Calculated properties

| compound | space group | functional | result |
|---|---|---|---|
| LiVF4 | Cmmm | PBEsol | average DOS within approximately ±0.2 eV of the Fermi level 0.706 states/eV per atom; spin polarisation near the Fermi level 100 %; maximum site-projected spin moment 1.872 μB |
| YTaN2 (yttrium tantalum nitride) | R-3m | WC | average DOS within approximately ±0.4 eV of the Fermi level 0.334 states/eV per atom |